## Mg2NiRh (space group P4/mmm)
r2SCAN meta-GGA results
CIELAB lightness: 83
a*: -2
yellowness (b*): 7
CIELAB chroma: 7

## L21 Co2GaTi
r2SCAN meta-GGA results
CIELAB lightness: 76
a*: 0.00
yellowness (b*): -3
CIELAB chroma: 3

## AlIr2Mg (space group P4/mmm)
r2SCAN meta-GGA results
CIELAB lightness: 73
a*: -3
yellowness (b*): -1
CIELAB chroma: 3

## ScMgAl (space group P63/mmc)
r2SCAN meta-GGA results
CIELAB lightness: 79
a*: 1
yellowness (b*): -3
CIELAB chroma: 3

## CuNiTe2 (space group P-4m2)
r2SCAN+rVV10 results
CIELAB lightness: 70
a*: 18
yellowness (b*): 5
CIELAB chroma: 19

## Ba2Bi4Sn3 (space group P-1)
r2SCAN+rVV10 results
CIELAB lightness: 76
a*: 1
yellowness (b*): 0.00
CIELAB chroma: 1

## Au6InTi2 (space group C2/m)
r2SCAN meta-GGA results
CIELAB lightness: 79
a*: -1
yellowness (b*): 2
CIELAB chroma: 2

## LaAuGa (space group P-6m2)
r2SCAN meta-GGA results
CIELAB lightness: 76
a*: -1
yellowness (b*): 2
CIELAB chroma: 2

## Cu2Pt2Ti (space group C2/m)
r2SCAN meta-GGA results
CIELAB lightness: 80
a*: -2
yellowness (b*): 2
CIELAB chroma: 2

## AsPd4Sb2Tl (space group Imm2)
r2SCAN meta-GGA results
CIELAB lightness: 83
a*: 0.00
yellowness (b*): 9
CIELAB chroma: 9

## AgAl2Ga6 (space group P-6m2)
r2SCAN meta-GGA results
CIELAB lightness: 97
a*: 0.00
yellowness (b*): 0.00
CIELAB chroma: 0.00

## CaNi2Zn5 (space group Immm)
r2SCAN meta-GGA results
CIELAB lightness: 83
a*: 6
yellowness (b*): 1
CIELAB chroma: 6

## Y2CoCu (space group Amm2)
r2SCAN meta-GGA results
CIELAB lightness: 80
a*: -2
yellowness (b*): 3
CIELAB chroma: 4

## AgAuInZr (space group F-43m)
r2SCAN meta-GGA results
CIELAB lightness: 77
a*: -2
yellowness (b*): -2
CIELAB chroma: 3

## ZrAsSe (space group Immm)
r2SCAN meta-GGA results
CIELAB lightness: 72
a*: 0.00
yellowness (b*): 3
CIELAB chroma: 3

## Au6Zn (space group P4/mmm)
r2SCAN meta-GGA results
CIELAB lightness: 87
a*: 1
yellowness (b*): 17
CIELAB chroma: 17

## As5Ca2Ni6 (space group I4/mmm)
r2SCAN meta-GGA results
CIELAB lightness: 74
a*: -1
yellowness (b*): 5
CIELAB chroma: 5

## CaLa5S6 (space group C2/m)
r2SCAN+rVV10 results
CIELAB lightness: 54
a*: 30
yellowness (b*): 11
CIELAB chroma: 32

## Ag3Ba2MgZn4 (space group P-4m2)
r2SCAN meta-GGA results
CIELAB lightness: 87
a*: 2
yellowness (b*): 6
CIELAB chroma: 7

## NaZn5 (space group P6/mmm)
r2SCAN meta-GGA results
CIELAB lightness: 86
a*: 0.00
yellowness (b*): 1
CIELAB chroma: 1

## YRu4Si2 (space group P42/mnm)
r2SCAN meta-GGA results
CIELAB lightness: 82
a*: 0.00
yellowness (b*): 2
CIELAB chroma: 2

## Mn5NbTi4 (space group P4/mmm)
r2SCAN meta-GGA results
CIELAB lightness: 77
a*: 0.00
yellowness (b*): -3
CIELAB chroma: 3

## AgBa2Ge3 (space group Fmmm)
r2SCAN meta-GGA results
CIELAB lightness: 72
a*: -2
yellowness (b*): 5
CIELAB chroma: 5

## AlAu2BaSe4 (space group I222)
r2SCAN+rVV10 results
CIELAB lightness: 55
a*: -8
yellowness (b*): -4
CIELAB chroma: 9